Simulation summary

## Cs2GeF2Br3Cl (Fmm2)
r2SCAN results
remark: doubtful
directional harmonic mean hole mass ⟨1/mh*⟩⁻¹: 1.146 m_0

## Ba8SiGeBr8 (P-1)
r2SCAN results
remark: doubtful
directional harmonic mean hole mass ⟨1/mh*⟩⁻¹: 0.992 m_0

## CoSbS3 (C2/m), 2D sheet, 1L
rev-vdW-DF2 results
remark: doubtful: the gap is so narrow that the bands may be inverted
directional harmonic mean hole mass ⟨1/mh*⟩⁻¹: 0.766 m_0

## Zn5SeTe4 (Cm)
r2SCAN results
directional harmonic mean hole mass ⟨1/mh*⟩⁻¹: 0.252 m_0